formula; space group; system; functional; result
Ni3Sr2(110); Cmce; 4.5 Å thick layer; PBEsol; work function 1.95 eV
AsIn3S3(010); Cm; 8.1 Å thick layer; r2SCAN; calculated band gap 1.84 eV
MgMnSe2O8; I-4m2; -; PBEsol+DMFT; "largest lasting moment of a d shell in the paramagnet 4.846 μB; largest instantaneous moment of a d shell 4.861 μB"
Hf2MoN2Ti(010); Amm2; 14.9 Å thick layer; r²SCAN+D3(BJ)-ATM+SOC; density of states within about 0.2 eV of the Fermi level 0.586 states/eV per atom